Calculated properties

compound, system, functional, remark, result
a free-standing (111) film of 5 cation layers cut from polar orthorhombic (Pca21) HfO2, "polar axis c, with 3 H2O taken up on each face and 1 × (H⁺ taken off on the positive face and H⁺ added on the negative face) per 45 Å² cell", r²SCAN+rVV10, not checked against measurements; sensitive to the arrangement of H; the k-mesh can miss a band edge, "electron affinity χ of the positively poled surface, referenced to the bulk conduction band minimum 2.07 eV; electron affinity χ of the negatively poled surface, referenced to the bulk conduction band minimum 1.11 eV"
freestanding (010)-oriented antipolar Pbca ZrO₂ thin film with a thickness of 5 cation layers, "indexed with a = 10.1 Å, b = 5.3 Å, c = 5.1 Å, no adsorbates", one-shot HSE06 on r²SCAN+rVV10 orbitals and geometries, not checked against measurements; the k-mesh can miss a band edge, average bulk-based EA of the two surfaces 4.11 eV
free-standing (101) slab of polar orthorhombic (Pca21) Hf₀.₅Zr₀.₅O₂ with 4 cation layers, "polarization along the c axis, alternating Hf/Zr layers, per 37 Å² surface cell: 3 adsorbed H₂O per side, 1 H⁺ moved from the positive to the negative side", r²SCAN+rVV10, not checked against measurements; sensitive to the arrangement of H; the k-mesh can miss a band edge, "electron affinity χ of the positively poled surface, referenced to the bulk conduction band minimum 2.30 eV; electron affinity χ of the negatively poled surface, referenced to the bulk conduction band minimum 1.17 eV"